First-principles data

revPBE predicts that CaZn2Cu3 (Cmmm) (remark: doubtful: the k-mesh, or the interpolation on it, may be too coarse) has a density of states within about 0.2 eV of the Fermi level of 0.458 states/eV per atom.

PBE gives LaO₆RbZr₂ (Amm2, no. 38) a density of 5.688 g/cm³, a mean distance to the nearest neighbour of 2.204 Å, a lattice constant a of 8.388 Å, a lattice constant b of 5.887 Å, a lattice constant c of 5.945 Å and a mean distance from the Rb site to its 20 nearest neighbours of 3.303 Å.